At the PBE level, a 2D sheet of VCrCl₆ (+1% uniaxial strain in its plane, at right angles to a shortest lattice vector) shows an electron affinity of 5.72 eV.
According to PBEsol, anti-Ruddlesden–Popper Ca₄As₂O (remark: without LO-TO splitting) has a highest zone-center phonon frequency of 430 cm-1.
According to r²SCAN, monoclinic Bi₂ScIn₃N₆ (C2, No. 5) has a mean electron effective mass of 0.28 m_e.
At the PBE level, tetragonal Pb₂HfNbO₆ (P4/mmm, No. 123) shows a density of states within about 0.2 eV of the Fermi level of 0.373 states/eV per atom.
According to PBEsol, orthorhombic RbInCu₂O₄ (Amm2, No. 38) has a formation energy of -0.72 eV/atom.
At the PBE+D3(BJ) level, trigonal HgSiCS (P3m1, No. 156) shows a volume of 15.7 Å³/atom.
At the r²SCAN level, triclinic PbSiGe₂ (P1, No. 1) (P1 order with 58% unlike pairs) shows a density of states within about 0.4 eV of the Fermi level of 0.089 states/eV per atom and an energy relative to the Cm order of 20.46 meV/atom.
At the rev-vdW-DF2 level, monoclinic SnGe₃O₄ (Pm, No. 6) shows a theoretical band gap of 1.01 eV.